Simulation summary

| Crystal | Symmetry | System | Functional | Remark | Result |
|---|---|---|---|---|---|
| SnGeTe2 | Cm, monoclinic | -0.5% isotropic strain within the (100) plane | PET-OMAD-S (machine-learned potential) | - | energy relative to the unstrained cell 0.426 meV/atom; mean in-plane stress, positive in tension -0.245 GPa |
| Ga6P4SbAs | Pm, monoclinic | -2.4% isotropic strain within the (001) plane | GFN1-xTB (tight binding) | - | energy relative to the unstrained cell 12.47 meV/atom; mean in-plane stress, positive in tension -3.659 GPa |
| PNbS4 | I-4 | +1% biaxial strain in the (001) plane | SevenNet-l3i5 (machine-learned potential) | - | energy relative to the unstrained cell 0.270 meV/atom; mean in-plane stress, positive in tension 0.153 GPa |
| In4PAsSb2 | Cm, monoclinic | ε_biax = +3% in the (001) plane, all other strains zero | MACE-MPA-0 (machine-learned potential) | - | energy relative to the unstrained cell 17.42 meV/atom; mean in-plane stress, positive in tension 2.732 GPa |
| HfTaAl3C4 | P-6m2, hexagonal | +0.8% strain applied along the [1-100] axis | SevenNet-l3i5 (machine-learned potential) | - | energy relative to the unstrained cell 0.598 meV/atom; uniaxial stress, positive in tension 2.094 GPa |
| CaPtCdSn | Amm2, orthorhombic | -1.5% isotropic strain within the (010) plane | MACE-MPA-0 (machine-learned potential) | - | energy relative to the unstrained cell 2.606 meV/atom; mean in-plane stress, positive in tension -1.265 GPa |
| GeSiO4 | P21, monoclinic | -0.75% isotropic strain within the (001) plane | PET-OMat-S+D3(BJ) (machine-learned potential) | - | energy relative to the unstrained cell 0.289 meV/atom; mean in-plane stress, positive in tension -0.445 GPa |
| Au2In | Amm2, orthorhombic | -1.5% isotropic strain within the (001) plane | PET-MAD-S 1.6 (machine-learned potential) | - | energy relative to the unstrained cell 2.040 meV/atom; mean in-plane stress, positive in tension -1.065 GPa |
| Cd4HgSe5 | P3m1, trigonal | +1.2% isotropic strain within the (0001) plane | DFT-PBEsol | - | energy relative to the unstrained cell 1.867 meV/atom; mean in-plane stress, positive in tension 0.977 GPa |
| Ni8GeSi7 | Pm | -1% biaxial strain in the (100) plane | GFN1-xTB (tight binding) | doubtful: it relaxed to a cell whose proportions differ from the given one's by over 8% | energy relative to the unstrained cell 0.913 meV/atom; mean in-plane stress, positive in tension -1.037 GPa |
| TiSi2O6 | C222, orthorhombic | -3% isotropic strain within the (001) plane | rigid-ion Morse (force field) | - | energy relative to the unstrained cell 10.63 meV/atom; mean in-plane stress, positive in tension -3.696 GPa |
| In2GaAsSb2 | Pmn21, orthorhombic | under uniaxial strain of +2.4% in the [100] direction, other dimensions fixed | DFT (r2SCAN) | - | energy relative to the unstrained cell 4.680 meV/atom; uniaxial stress, positive in tension 2.011 GPa |